PBE0-D3(BJ)//ωB97X-D3(BJ) run on Se⁻ + CF3 channel in DEA to Se(CF3) in the gas phase (remark: not checked against measurements) finished: thermochemical threshold energy at 0 K = 0.59 eV
ωB97M-V//ωB97X-D3(BJ) run on electron-impact cracking of AlHBr gas to AlBr⁺ + H + 2e⁻ (remark: not checked against measurements) finished: thermochemical threshold energy at 0 K = 10.45 eV
PBE0-D3(BJ)//ωB97X-D3(BJ) run on the gas-phase ion-pair formation e⁻ + AlCl2(NMe2) → AlCl2⁻ + NMe2⁺ + e⁻ (remark: not checked against measurements; a ground state's spin is unsure; the ion is taken intact, though it has a lower isomer) finished: thermochemical threshold energy at 0 K = 10.24 eV
ωB97M-V//ωB97X-D3(BJ) run on gas-phase DEA reaction SiH2FBr + e⁻ → SiH2Br + F⁻ (remark: not checked against measurements) finished: thermochemical threshold energy at 0 K = 3.20 eV
B2GP-PLYP-D3(BJ)//ωB97X-D3(BJ) run on gas-phase dissociative electron attachment e⁻ + HfCp2Br2 → HfCpBr2 + Cp⁻ (remark: not checked against measurements) finished: thermochemical threshold energy at 0 K = 2.38 eV
CCSD(T)//ωB97X-D3(BJ) run on the gas-phase ion-pair formation e⁻ + SnCp(OH) → SnCp⁺ + OH⁻ + e⁻ (remark: not checked against measurements) finished: thermochemical threshold energy at 0 K = 7.41 eV
r2SCAN-D4//ωB97X-D3(BJ) run on the gas-phase dissociative ionization e⁻ + HfMe(NMe2) → HfMe + NMe2⁺ + 2 e⁻ (remark: not checked against measurements; the spin-orbit correction may lower a closed shell slightly too much; a ground state's spin is unsure; the ion is taken intact, though it has a lower isomer) finished: thermochemical threshold energy at 0 K = 12.51 eV
B2GP-PLYP-D3(BJ)//ωB97X-D3(BJ) run on the gas-phase dissociative electron attachment e⁻ + SiH2(NEtMe) → SiH2 + NEtMe⁻ (remark: not checked against measurements) finished: thermochemical threshold energy at 0 K = 2.45 eV
r2SCAN-D4//ωB97X-D3(BJ) run on gas-phase DEA pathway from P(CF3)3 to the fragment anion CF3⁻ and its neutral counterpart P(CF3)2 (remark: not checked against measurements) finished: thermochemical threshold energy at 0 K = 1.21 eV
PBE0-D3(BJ)//ωB97X-D3(BJ) run on gas-phase dissociative electron attachment e⁻ + SiCl3(dmae) → SiCl3⁻ + dmae, dmae: 2-dimethylaminoethoxo (remark: not checked against measurements) finished: thermochemical threshold energy at 0 K = 1.91 eV
ωB97M-V//ωB97X-D3(BJ) run on gas-phase dissociative ionization e⁻ + Zr(tBu)Cl3 → Zr(tBu)Cl2⁺ + Cl + 2 e⁻ (remark: not checked against measurements) finished: thermochemical threshold energy at 0 K = 11.61 eV
ωB97M-V//ωB97X-D3(BJ) run on gas-phase ion-pair formation e⁻ + GeCl(NMe2)2 → GeCl(NMe2)⁺ + NMe2⁻ + e⁻ (remark: not checked against measurements) finished: thermochemical threshold energy at 0 K = 8.72 eV
B2GP-PLYP-D3(BJ)//ωB97X-D3(BJ) run on gas-phase ion-pair formation e⁻ + InCl2(StBu) → InCl2⁻ + StBu⁺ (rearranged) + e⁻ (remark: not checked against measurements) finished: thermochemical threshold energy at 0 K = 5.95 eV
PBE0-D3(BJ)//ωB97X-D3(BJ) run on gas-phase dissociative electron attachment e⁻ + HfCl(OMe)3 → Hf(OMe)3 + Cl⁻ (remark: not checked against measurements) finished: thermochemical threshold energy at 0 K = 1.82 eV
B2GP-PLYP-D3(BJ)//ωB97X-D3(BJ) run on dissociative (e,2e) reaction of gas-phase InCl(NH2) leading to neutral In(NH2) and the Cl⁺ ion (remark: not checked against measurements) finished: thermochemical threshold energy at 0 K = 15.07 eV
r2SCAN-D4//ωB97X-D3(BJ) run on formation of the CrBr3⁺/Br⁻ ion pair in electron collisions with free CrBr4 molecules (remark: not checked against measurements; the double hybrid and the other functionals disagree; a ground state's spin is unsure) finished: thermochemical threshold energy at 0 K = 8.36 eV